Calculated properties

HfZr3N2 (Cmmm), neutral N vacancy (site 3 of 3), 24-atom cell, from the pure elements / PBEsol / defect formation energy 4.42 eV
Al$_{3}$Ga$_{3}$AsSb$_{5}$ (P3m1, No. 156), Ga$_{\mathrm{Al}}^{0}$ center (site 3 of 3), 36-atom cell, from the pure elements / HSE06 (remark: doubtful: it includes the strain energy of another functional's geometry) / defect formation energy 0.26 eV
MoZrTi$_{2}$Se$_{8}$, v$_{\mathrm{Ti}}^{0}$ center in a sheet, 24-atom cell, from the pure elements / r²SCAN / defect formation energy 5.55 eV
Zr$_{3}$CN$_{2}$ (P$\bar{6}$m2, No. 187), C$_{\mathrm{i}}^{0}$ center, 36-atom cell, from the pure elements / r²SCAN / defect formation energy 3.47 eV
Zn$_{7}$S$_{4}$Te$_{3}$ (R3m, No. 160), v$_{\mathrm{S}}^{0}$ center (site 2 of 4), 42-atom cell, from the pure elements / HSE06 (remark: doubtful: it includes the strain energy of another functional's geometry) / defect formation energy 4.03 eV
ZnFe$_{4}$Ti (F$\bar{4}$3m, No. 216), Fe$_{\mathrm{Zn}}^{0}$ center, 24-atom cell, from the pure elements / r2SCAN+rVV10 (remark: doubtful) / defect formation energy -0.41 eV
Fe2Pt9Zn (P4/mmm), neutral Pt vacancy (site 1 of 4), 48-atom cell, from the pure elements / PBEsol / defect formation energy 1.44 eV
Ga$_{2}$In$_{2}$P$_{3}$As (Amm2, No. 38), P$_{\mathrm{In}}^{0}$ center, 32-atom cell, from the pure elements / LDA (remark: doubtful: it includes the strain energy of another functional's geometry) / defect formation energy 2.28 eV